Computed values

Compound, Case, Functional, Remark, Result
β-Si3N4(0001) with 6.0 Si-H and 6.0 NH per nm², "etch step (*N)2(*NH)SiH + H2O(g) → (*N)(*NH)SiH(OH) + *NH (H2O breaking the Si-N back bond (to *N)), 1.50 nm² cell", HSE06-D3(BJ)//r2SCAN+rVV10 with a CCSD(T) cluster correction, r2SCAN+rVV10 missed its lab check on barriers, "activation barrier relative to the adsorbed reactants 1.58 eV; E_TS (relative to separated reactants) 1.22 eV; reverse activation barrier 0.56 eV; E_a,overall (largest value of later-state energy minus earlier-state energy) 1.58 eV"
Cl/Si(100)-(2×1) with Cl-Si-Si-Cl dimers, "etch step ClF3(g) → ClF (near the surface, with no covalent bond to it) + F (held as an anion, near the surface but with no covalent bond to it) + F (on the site's own Si), with the surface's Si-Si parted (the first reaction of ClF3 near the Si-Si dimer bond of (*Si)2(*SiCl)SiCl), periodic slab with a lateral area of 1.18 nm²", RPBE//r2SCAN+rVV10, r2SCAN+rVV10 missed its lab check on barriers; a spin crossing wasn't calculated; another bond may react more easily; the path was followed in a higher electronic state, "activation barrier relative to the adsorbed reactants 0.24 eV; E_TS (relative to separated reactants) 0.77 eV; reverse activation barrier 0.76 eV; E_a,overall (largest value of later-state energy minus earlier-state energy) 0.77 eV"
4H-SiC(000-1) with one H on each top C atom, "etch step (*Si)3CH + Br(g) → (*Si)3C• + HBr(g) (Br• taking H), lateral cell area of 0.98 nm²", HSE06-D3(BJ)//r2SCAN+rVV10, "this method missed its lab check on barriers; its electronic state is in doubt; no saddle was found; on the hexagonally stacked one of this polytype's two terraces; semilocal DFT tends to lower or remove radicals' barriers; the gas has taken charge in one state, which semilocal DFT tends to put too low", activation barrier relative to the adsorbed state 1.14 eV
amorphous hydrogenated silicon with 10 at.% hydrogen content (simulated as H12Si108), "reaction Si-Si + H2S → Si-SH + H-Si of one molecule with one Si-Si bond, at one 2.45 Å bond picked for a low product, with the attacked Si bonded to 1 H and 3 Si, and the leaving Si to 4 Si at angles of 109°, 119° and 122° to the bond", r2SCAN+rVV10, "barely checked against measurements; a learned potential made the glass; other bonds change too; probably about 0.2 eV too low, to judge by coupled cluster on molecules", activation barrier ΔE‡ referenced to the molecule's most stable precursor state at the bond 1.66 eV
"Ge(100)-(2×1), with one OH and one H on each dimer, and every OH on the same side of the row", "reaction O-H* + InMe3 → O-InMe2* + CH4 (first ligand exchange), 1.28 nm² cell", RPBE//r2SCAN+rVV10, r2SCAN+rVV10 missed its lab check on barriers, "activation barrier relative to the adsorbed state 0.46 eV; TS energy vs. separated reactants 0.61 eV; reverse activation energy from the adsorbed products 1.61 eV; energetic span of the reaction path, desorption included (largest rise from any state to a later one) 0.61 eV"
bixbyite-structure In2O3(111) surface hydroxylated with 3.4 bridge-bonded OH per nm², "reaction O-H* + Ti(OiPr)4 → O-Ti(OiPr)3* + iPrOH (first ligand exchange), 1.78 nm² slab cell", RPBE//r2SCAN+rVV10, r2SCAN+rVV10 missed its lab check on barriers; a more strongly bound state lies off this path, activation barrier relative to the adsorbed state 0.30 eV
Pd(111) whose terrace holds 3.8 Br atoms per nm², "etch step *PdBr + *Br → PdBr2(g) (the Pd is an adatom, and takes Br from the terrace), lateral cell area of 1.05 nm²", r2SCAN+rVV10, not checked against measurements; r2SCAN+rVV10's magnetism here may be an artefact; the saddle may be that of another motion, forward activation energy 0.04 eV; reverse activation energy from the adsorbed products 0.44 eV
α-quartz SiO2(10-10) surface with 7.6 vicinal Si-OH groups per nm², "etch step (*O)3Si(OH) + HF(g) + H2O(g) → (*O)3SiF + H2O(g) + H2O(g) (HF replacing OH, with H2O as the proton's relay), periodic slab with a lateral area of 1.31 nm²", HSE06-D3(BJ)//r2SCAN+rVV10 with a ωB97M-V cluster correction, r2SCAN+rVV10 missed its lab check on barriers; the saddle may be that of another motion, "activation barrier relative to the adsorbed reactants 1.27 eV; E_TS (relative to separated reactants) 0.02 eV; reverse activation energy relative to the adsorbed products 1.35 eV; overall reaction barrier, taken as the greatest climb from any state to a later one on the energy profile including desorption 1.38 eV"
"hydroxylated hexagonal La2O3(0001), with 10.0 OH per nm²", "reaction O-H* + Zr(NEtMe)4 → O-Zr(NEtMe)3* + HNEtMe (first ligand exchange), 1.20 nm² cell", RPBE//r2SCAN+rVV10, r2SCAN+rVV10 missed its lab check on barriers; crowded by its periodic images, activation barrier relative to the adsorbed state 0.38 eV; TS energy vs. separated reactants 1.58 eV; reverse activation energy from the adsorbed products 0.45 eV
five-coordinate site of α-AlF3(01-12), "ligand transfer F* + Si(CH3)3(NMe2) → NMe2* + SiF(CH3)3, which hands NMe2 to a top Al atom (originally bonded to 5 F), lateral cell area of 1.92 nm²", RPBE//r2SCAN+rVV10, r2SCAN+rVV10 missed its lab check on barriers, activation barrier relative to the adsorbed state 1.30 eV; E_TS relative to the separated reactants 1.85 eV; reverse activation energy from the adsorbed products 0.74 eV
hydrogen-covered germanium (001) 2×1 surface, "reaction SiH4(g) + H* → SiH3* + H2(g) (exchange with a surface group; the molecule's Si atom gives one of its own H atoms to the leaving group, and takes the surface's) at a surface Sn atom next to Ge, 2.56 nm² slab cell", HSE06-D3(BJ)//r2SCAN+rVV10, not checked against measurements; a lower path may exist, "activation barrier relative to the adsorbed state 2.45 eV; TS energy vs. separated reactants 2.15 eV; reverse activation energy from the adsorbed products 2.64 eV; energetic span of the reaction path, desorption included (largest rise from any state to a later one) 2.45 eV"
hydrogen-passivated Si0.5Ge0.5(100)-2×1 surface with a single H bonded to every dimer atom, "etch step (*Si)2(*SiH)GeH → the surface without it + GeH2(g) (GeH2 leaving, with its neighbour's H), at the Ge that starts bonded to H at 1.54, Si at 2.40, Si at 2.41 and Si at 2.44 Å, whose 2.41 Å bond breaks, whose 2.40 Å bond breaks, whose 2.44 Å bond breaks, 1.22 nm² cell", rev-vdW-DF2//r2SCAN+rVV10, r2SCAN+rVV10 missed its lab check on barriers; for the first to leave a perfect terrace; one random arrangement of the alloy; the products lie above the transition state; the saddle covers only part of the step, activation energy barrier 1.39 eV